Computed values

According to one-shot HSE06 on r2SCAN+rVV10 orbitals and geometries, a free-standing (111) slab of monoclinic (P21/c) Hf₀.₅Zr₀.₅O₂ with 8 cation layers (plane-by-plane Hf/Zr ordering, uncovered surfaces) (remark: not checked against measurements; the k-mesh can miss a band edge) has a bulk-referenced electron affinity (average of the two surfaces) of 2.59 eV.

At the r²SCAN level, an H atom (neighbours In at 1.83 Å (which has 4 O), In at 1.98 Å (5 O); nearest O at 2.44 and 2.54 Å) at an O vacancy holding two H (charge 0; as two H on metals; the missing O was bonded to 4 In; nearest metals In at 2.1 Å, In at 2.1 Å, In at 2.3 Å, In at 2.5 Å and In at 3.5 Å) in amorphous In-Zn oxide (In:Zn = 1:1) (remark: such values missed their lab check, which had only other elements; a learned potential made the glass; includes a lasting rearrangement of the glass) shows a ²H quadrupolar coupling constant (C_Q) of 0.065 MHz and a quadrupolar asymmetry parameter ηQ of 0.13.

At the HSE06 level, C on N's site next to a vacancy of Al in wurtzite AlN (P63mc) (charge -1, spin 1/2, about Cs symmetry, nucleus: C with 3 Al at 1.93 to 1.94 Å, part of the defect, 3.4 Å from the atom with the most spin) (remark: this charge is never the stable one) shows an A_iso(¹³C) of 1.34 MHz, a dipolar ¹³C hyperfine coupling constant T (A∥ = a_iso + 2T) of -4.73 MHz, a spin-up minus spin-down electron count in the atom's Voronoi cell of -0.028 electrons and a local p-channel spin population (PAW-sphere projection) of -0.008 electrons.

According to optB88-vdW//rev-vdW-DF2, dissociation of adsorbed CHCC into CCC* and H* on Si-terminated NbSi₂(101̄2) (remark: the same calculation in rev-vdW-DF2 missed its lab check; the surface itself rearranges) has a transition-state energy relative to the adsorbed reactant of 1.18 eV.

According to PBEsol on r2SCAN geometries, an extra Zr atom in amorphous WN (relaxed from the largest voids, mean over sites) (remark: the same calculation in r2SCAN missed its lab check; a learned potential made the glass; single hops understate the barrier to diffusion) has a minimum migration energy for one hop of 1.59 eV and an insertion energy at the transition state of the easiest hop, with respect to bulk Zr of -1.22 eV.

According to r2SCAN molecular dynamics, one impact of a neutral 56 eV Ar atom on (0001) surface of graphite (θi = 0° from the normal, aim point 0.1 Å off the center of the widest top-layer gap, impact parameter b = 1.32 Å (top C) and 1.36 Å (top C), T_slab = 0 K, depth = 0 at the topmost host atom, positive downward) (remark: the total energy wasn't well conserved; one trajectory, not a mean) has an Ek(projectile) at t = 0.8 fs of 56.01 eV, an Ek(projectile) at t = 4.7 fs of 55.53 eV, an Ek(projectile) at t = 8.7 fs of 52.06 eV, an Ek(projectile) at t = 13 fs of 38.51 eV, an Ek(projectile) at t = 15 fs of 29.67 eV and an Ek(projectile) at t = 20 fs of 12.55 eV.

According to ωB97M-V//ωB97X-D3(BJ), the gas-phase dissociative electron attachment e⁻ + Si(OH) → Si + OH⁻ (remark: not checked against measurements) has a thermochemical onset at 0 K of 3.39 eV.

According to HSE06 + Boltzmann transport with a constant relaxation time, cubic Laves phase NaPt₂ (r2SCAN-optimized geometry) (remark: the same calculation in r2SCAN missed its lab check on Hall coefficients for a constant mean free path) has a weak-field ordinary Hall coefficient at 295 K of 1.86 ×10⁻¹⁰ m³/C.